Calculated properties

tetragonal (P42/nmc) Hf0.5Zr0.5O2 with Zn on 9.38% of the cation sites and compensating vacancies on 4.69% of the O sites, stress-free, one quasi-random Zr15Hf14Zn3O61 cell by r²SCAN+rVV10 (remark: the tetragonal cell is distorted, and is tetragonal only on average) => CN_eff(O) 3.4, mean bond distance of O to its bonded neighbours 2.132 angstrom
monoclinic HfO$_2$ (space group P2$_1$/c), Mg-vacancy pair (Mg$_{Hf}$–Va$_{O}$), charge -2, on the O site with 4 Hf at 2.14 to 2.25 Å, atom: Mg with 6 O at 2.02 to 2.44 Å, part of the defect by HSE06 ΔSCF on r²SCAN geometries (remark: such values missed their lab check, which had only other elements; the frozen core may make Mg's shifts 10 to 20% too large) => Mg 2p XPS chemical shift vs. Mg on the Hf site (q = -2) -0.21 eV
Cu(111) (clean) vs. a-Al$_2$O$_3$ (7.2 OH nm⁻²), initial uptake of tetrakis(tert-butoxo)hafnium with no inhibitor, P$_{prec}$ = 10 Pa by transition-state theory on rev-vdW-DF2//r²SCAN+rVV10 (no better than guessing on published processes) (remark: this method missed its lab check on sticking probabilities; first steps on ideal surfaces, not a film's selectivity; one patch of a glass that a learned potential made; the slab has a lower form; this approach missed its lab check on selectivity; uptake on Al2O3 is rough) => log10 of the ratio of the uptake rate on Cu(111) to that on Al$_2$O$_3$ at 150 °C -5.1
H-covered Si(001)-2×1, reaction Si2H6(g) + H* → Si2H5* + H2(g) (exchange with a surface group; the molecule's Si atom gives one of its own H atoms to the leaving group, and takes the surface's) at a surface Si atom, 2.36 nm² slab cell by transition-state theory on ωB97M-V//r²SCAN+rVV10 (remark: not checked against measurements) => base-10 logarithm of the rate constant (s⁻¹) at 800 °C, with the adsorbed state as the initial state 3.3, base-10 logarithm of the rate constant (s⁻¹) at 1000 °C, with the adsorbed state as the initial state 5.0
a-InGaZnO$_4$ (low density, 5.53 g/cc), O atom (bonded to 1 In, 1 Ga and 2 Zn at 1.91 to 2.23 Å), undefected host, quenched structure no. 4 by HSE06 on r²SCAN geometries (remark: such values missed their lab check; a learned potential made the glass) => ¹⁷O quadrupolar coupling constant C_Q 1.81 MHz
wurtzite AlN, W at the Al position, energetically preferred configuration in each charge state by HSE06 (remark: not checked against measurements) => shift of the defect formation energy on -1.5% hydrostatic volume change, q = +1, Fermi level pinned at the valence band maximum 106 meV, shift of the defect formation energy on +1.5% hydrostatic volume change, q = +1, Fermi level pinned at the valence band maximum -102 meV, formation enthalpy change of the defect in charge state +1 with -2% equibiaxial strain in the (001) plane, Fermi energy at the valence-band edge 211 meV, formation enthalpy change of the defect in charge state +1 with +2% equibiaxial strain in the (001) plane, Fermi energy at the valence-band edge -188 meV, formation enthalpy change of the defect in charge state +1 with uniaxial loading along [100] to -1% strain, preferred orientation, Fermi energy at the valence-band edge 31 meV, formation enthalpy change of the defect in charge state +1 with uniaxial loading along [100] to +1% strain, preferred orientation, Fermi energy at the valence-band edge -34 meV
elementary step CH$_3$C(CH$_2$)NH* → CH$_3$C(CH$_2$)N* + H* at the Ni/Si-terminated (111) surface of NiSi by RPBE//rev-vdW-DF2 => E$_a$ from the adsorbed reactant 1.46 eV
gaseous Si(tBu)F2⁻, singlet, anion of: (tert-butyl)difluorosilicon by ωB97X-D3(BJ) => zero-point energy E$_{ZP}$ 3.422 eV
pseudomorphic Rh/Cu(100) by PBEsol (remark: the same calculation in r2SCAN+rVV10 missed its lab check on wetting) => differential formation energy per atom of monolayer 3 (reference: unstrained bulk metal) 0.11 eV
In-Zn-O in the amorphous phase (In:Zn at. ratio 1:5), O atom (bonded to 1 In and 2 Zn; to 1 In and 3 Zn without the defect; 2.16 Å from the defect) at an O vacancy (charge +2; the missing O was bonded to 4 Zn; nearest metals Zn at 1.9 Å, Zn at 2.3 Å, Zn at 2.3 Å, Zn at 2.6 Å and Zn at 3.1 Å) by r2SCAN (remark: not checked against measurements; a learned potential made the glass; without the cell's charged background, about 0.2 eV higher per unit of positive charge; with the core hole its sign may differ) => initial-state O 1s core-level binding energy shift relative to the O average in the defect-free film -0.17 eV, initial-state chemical shift of the O 1s XPS binding energy from the same atom's defect-free value 0.28 eV
the reaction Al(CH3)3* → Al(CH3)2* + CH3* on Mo(110) precovered with 7.1 CH3 per nm², 1.12 nm² cell by harmonic transition-state theory on RPBE//rev-vdW-DF2 (remark: the layer rearranges into a higher form than its reference, and a lower one may exist; getting through the layer probably has a higher barrier; may be too fast, as any rise to the separated fragments isn't counted; the reactant is unbound in this method, so this means little) => log10 of the forward rate coefficient in s⁻¹ at 200 °C -10.5, log10 of the forward rate coefficient in s⁻¹ at 300 °C -6.9, log10 of the forward rate coefficient in s⁻¹ at 400 °C -4.4
isolated neutral K–Au atom pair, vs. E$_{cm}$, classical scattering on the repulsive part of V(r), lowest state found by scalar-relativistic CCSD(T) (remark: not checked against measurements; less sure, as one determinant describes the pair poorly) => MTCS at 3000 eV 0.794 Å²